Simulation summary

| formula | space group | theory | remark | theoretical direct gap E_g^dir [eV] | lab value |
|---|---|---|---|---|---|
| NaTl2BiF6 | C2/c | HSE06 | - | 5.20 | - |
| CuAu3I4 | C2/m | HSE06 | - | 2.69 | - |
| Ag3AsSe3 | R3c | HSE06 | - | 1.88 | - |
| Pd2SeSCl2 | Cm | HSE06 | - | 2.06 | - |
| CuAuBr4 | P1 | HSE06 | - | 0.90 | - |
| TmInF6 | P-6 | HSE06 | 4f levels left out | 7.38 | - |
| CaCuO2Br | Cmcm | r2SCAN+rVV10 | - | 1.24 | - |
| GdVWO6 | P2_1 | r2SCAN | - | 0.68 | - |
| CrMoO4 | P-42_1m | r2SCAN+U | - | 1.21 | - |
| Cs2Al2Sb2O7 | P-3m1 | r2SCAN | - | 4.08 | - |
| LuWN3 | P2_12_12_1 | HSE06 | - | 1.69 | - |
| Tl2AgVO4 | P2_1/m | r2SCAN+rVV10 | - | 2.32 | - |
| KCo2O4 | P2_1/m | HSE06 | - | 2.19 | - |
| NdTa3S6 | P6_322 | PBE | 4f levels left out | 0.66 | - |
| CsTlCl2 | Imma | HSE06 | - | 3.49 | - |
| Cs2GeTe3 | C2/m | HSE06 | - | 1.40 | - |
| Ba2PI | R-3m | HSE06 | - | 1.91 | - |
| TlBiXeO2 | Cmcm | HSE06 | - | 3.32 | - |
| ordered Sr0.75Ca0.25O | Pm-3m | HSE06 | - | 4.86 | - |
| YBeO2F | C2221 | HSE06 | - | 5.66 | - |
| Cs2Au2SnS4 | Fddd | HSE06 | - | 3.18 | - |
| Mg(HSO4)2·H2O | P2/c | r2SCAN+D3 | - | 6.57 | - |
| CaFe2O4 | C2/c | r2SCAN+U | - | 1.85 | CaFe2O4 (Pnma): band gap = 1.9 eV (p-type) |
| LiBe2P2N5 | Cmc2_1 | HSE06 | - | 6.39 | - |